{"compound": "Nb2S3O", "space_group": "Pm, #6", "method": "r2SCAN", "remark": "doubtful: it includes the strain energy of another functional's geometry", "energy of mixing from NbO2 and NbS2 in the R3m structure [meV/atom]": -3.428}